Computed values

Crystal	Space group	Case	Theory	Result
trigonal titanium molybdenum nitride TiMoN2	P3m1, no. 156	substitutional antimony on the molybdenum site (Sb(Mo)) (site 1 of 2), 1 in every 8 substituted	GGA-PBEsol	unit-cell edge length a 2.880 angstrom; lattice parameter c 11.03 angstrom; mean distance between the dopant and its 6 nearest neighbours 2.293 angstrom; change in average atomic volume 2.495 %
(100)-oriented monoclinic intermetallic Co4Pt2Ni surface	C2/m, no. 12	4.2 Å thick	EAM (force field)	surface energy per unit area 2.49 J/m2
(010)-oriented orthorhombic Ge3Si surface	Imm2, no. 44	H-passivated thin film, t = 13.1 Å	r²SCAN	ionization energy 4.38 eV
AlN (aluminum nitride)	-	substitutional carbon on the nitrogen site (C(N)), 1 in every 24 substituted	GGA-PBE	substitution energy E_sub 4.64 eV